Simulation summary

[r2SCAN] gallium orthotantalate(111) (space group C2/m, monoclinic), O-terminated, with TaO and Ga beneath: direction-averaged surface stress (tensile positive) = 0.5 N/m
[HSE06] orthorhombic BaF2 (space group Pnma), S on F's site, site 4c at 0.47 0.25 0.83 (remark: further charges may be stable): trap level Et − Ev (2+/3+) = 2.51 eV, trap depth Ec − Et (2+/3+) = 6.61 eV, trap level Et − Ev (+/2+) = 2.52 eV, trap depth Ec − Et (+/2+) = 6.60 eV, trap level Et − Ev (0/+) = 3.28 eV, trap depth Ec − Et (0/+) = 5.84 eV
[r²SCAN with HSE06 band edges] CoPSe (space group Pbca), Br on Se's site (remark: further charges may be stable): trap level Et − Ev (0/+) = 1.43 eV, trap depth Ec − Et (0/+) = 0.04 eV
[r2SCAN] Ga3Ge2RhSc3(0001) (space group P-62m, hexagonal), Sc3Rh-terminated, with Ga3Ge2 beneath and, on the other side, Ga3Ge2-terminated, with Sc3Rh beneath: mean surface excess energy per unit area = 1.96 J m-2, tensile surface stress averaged over both faces and all in-plane directions = 1.6 N/m
[r2SCAN] BiCd2O2(AsO4) (space group Cmc21), (010) surface, ending in 2 O over OAs, from the bulk band edges: EA = 4.33 eV
[DD-RSH-CAM] NaRbS (space group P4/nmm, tetragonal), point defect Mg_Na (remark: further charges may be stable): trap level Et − Ev (0/+) = 4.69 eV, trap depth Ec − Et (0/+) = 0.08 eV
[r2SCAN] V4W4Mo3 (space group C2/m), (010) surface, ending in V4W4Mo3 over V4W4Mo3: E_surf = 3.19 J m-2
[r²SCAN with HSE06 band edges] β-bismuth sesquioxide: EC − EF at the n-type dopability limit = 0.00 eV